Calculated properties

crystal & symmetry & system & functional & remark & result \\
\hline
MnFe2CoNi8 & P4/mmm & neutral Fe vacancy, 48-atom cell, from the pure elements & GAM & doubtful: it includes the strain energy of another functional's geometry & formation energy 2.58 eV \\
Ti2Ir2CoCuAl2 & P-4m2 & neutral copper on the iridium site (Cu_{Ir}) (site 2 of 2), 32-atom supercell, referenced to the pure elements & DFT-PBEsol & - & formation energy 1.46 eV \\
Cu3AsSe4 & I-42m & antimony incorporated on the selenium sublattice (Sb_{Se}), substituted fraction x = 1/16 & DFT-r2SCAN & - & ΔE_sub 0.88 eV \\
La2Hf2O5Se2(101) & I4/mmm & 4.0 Å thick film & DFT-PBEsol & - & E_vac − E_CBM 2.50 eV \\